Formula & Space group & Case & Method & Remark & Result \\
\hline
the reaction Ru(PhEt)(chd)* + O* → Ru(PhEt)* + cyclo[CH(O)CH2CH2CHCHCH]* on Ru(10-15) & - & PhEt: ethylbenzene, chd: 1,3-cyclohexadiene & harmonic transition-state theory on optB88-vdW//rev-vdW-DF2 & the same calculation in rev-vdW-DF2 missed its lab check on barriers; the barrier may be far too high, as the path may not begin at the reactant's lowest pose; the path may not begin at the reactant's pose; DFT didn't follow the whole path & log10 of the backward rate constant in s⁻¹ (300 °C, per site at unit coverages) -10.6 \\
monoclinic HfO2 & P21/c & vacancy of Hf, net spin 0 μB at charge -2 and 1 μB at charge -3, in a metastable form at charge -3 & DD-r2SCAN + one-dimensional multiphonon theory with HSE06 coupling & one charge is never the lowest (negative U); a lower electronic state was found; the carrier changes its orbital on the way; one vibration describes it poorly; the host also self-traps holes; other routes probably dominate; such values missed their lab check badly, and real capture can be far faster & direct multiphonon capture cross-section at 300 K (hole capture at charge -3) 1.5e-15 cm² \\
low-density non-crystalline InGaZnO4 (mass density 5.24 g/cm³) & - & O atom (bonded to 2 In and 1 Zn; 3.67 Å from the defect) at an O vacancy (charge +2; the missing O was bonded to 1 Ga and 2 Zn; nearest metals Zn at 2.1 Å, Zn at 3.1 Å, Zn at 3.3 Å, Zn at 3.4 Å and In at 3.4 Å) & LAK on r2SCAN geometries & such values missed their lab check; a learned potential made the glass; includes a lasting rearrangement of the glass & quadrupole coupling C_Q of ¹⁷O 4.55 MHz \\
methylated amorphous SiO2 with 2.8 Si-CH3/nm² and 1.4 OH/nm² (model of SiOCH) & - & reaction O-H* + Hf(OiPr)4 → O-Hf(OiPr)3* + iPrOH (Hf(OiPr)4 = tetraisopropoxohafnium), 1.45 nm² slab cell, gas phase at 10 Pa & transition-state theory on rev-vdW-DF2//r2SCAN+rVV10 & not checked against measurements; one patch of a glass that a learned potential made; the slab may have a lower form & Arrhenius activation energy of desorption of the gaseous product (250 °C) 0.74 eV; log10 of the rate constant of desorption of the gaseous product in s⁻¹ (250 °C) 10.5 \\
(2×1)-reconstructed Si(100) surface with one Si–OH and one Si–H per dimer, all Si–OH on the same side of the row & - & surface Si atom (bonded to 3 Si, and to Cl of the adsorbate; 1.6 Å below the adsorbate-free surface's top heavy atom) beside reacted SiHCl3 (split into Cl2H2OSi (with OH from the slab, with no bond to the surface) and Cl (on Si)), adsorbate coverage of 0.85 per nm² & PBEsol ΔSCF on r2SCAN+rVV10 geometries & its lab check passed, but had no case like this; other products may be lower & core-level Si 2p3/2 binding energy (from the vacuum level of the adsorbate-free surface, calibrated to one measured line) 104.66 eV; core-level Si 2p3/2 binding-energy shift (relative to the substrate's own line) 0.95 eV \\
Pt(111) whose terrace holds 0.9 F atoms per nm² & - & etch step *PtF4 + *F → PtF5(g) (the Pt is an adatom, and takes F from the terrace), simulation cell with a 1.07 nm² cross-section parallel to the surface & r2SCAN+rVV10 & not checked against measurements; its electronic state is in doubt; the initial surface has a lower form & reaction energy (to the adsorbed products, before desorption) 0.25 eV \\
CH3CHOH adsorbed on Mo(110) with a precoverage of 1.8 CH2CHCHCH2 nm⁻² & - & 1.12 nm² of surface per periodic cell & rev-vdW-DF2 & - & shortest bond from adsorbate C to surface Mo 2.27 Å; shortest bond from adsorbate H to surface Mo 2.11 Å; shortest bond from adsorbate O to surface Mo 2.25 Å; longest C-H bond length within the adsorbate 1.14 Å; C-C bond length within the adsorbate 1.53 Å; C-O bond length within the adsorbate 1.51 Å \\
sapphire (Al2O3) & - & substitutional tungsten impurity at the aluminum site, charge state +3 & DFT (r2SCAN) & - & displacement of W from the lattice site 0.03 Å \\
singly charged C2H4NO2 anion in the aqueous phase & - & singlet, protonated at amide N; ligand, in any protonation state: acetohydroxamate & ωB97M-V/SMD//B3LYP-D4 with no outer waters & - & HOMO energy -7.599 eV; LUMO energy (may be a diffuse state) 1.267 eV; continuum solvation energy -333.8 kJ/mol; dipole moment (about the center of mass) 9.91 D \\
a free-standing (111) film of 2 cation layers cut from non-polar orthorhombic (Pbcn) ZrO2 & - & indexed on a 5.0 × 5.6 × 5.2 Å cell, bare & r2SCAN on r2SCAN+rVV10 geometries & not checked against measurements; the Pbcn crystal isn't quite a minimum; it may have no barrier to the lower form; only metastable & surface energy (mean of both faces) 1.3 J/m2; energy relative to the bulk monoclinic (P21/c) phase 1095.0 meV per cation; magnitude of the difference between its faces' vacuum levels 0.00 eV \\
180° domain wall on the (100) plane in tetragonal PbTi0.500Zr0.500O3 & - & one random 180-site configuration & HSE06 on r2SCAN+rVV10 geometries & not checked against measurements; the walls aren't all flat; may not be converged with the cell's length & mean barrier for the wall to move one step, held flat 44 mJ/m² \\
SiBrCl(ads) → SiBr(ads) + Cl(ads) on HfSi(210) (Si termination, b < c < a setting) & - & - & optB88-vdW//rev-vdW-DF2 & the same calculation in rev-vdW-DF2 missed its lab check & activation barrier from the adsorbed reactant 0.07 eV \\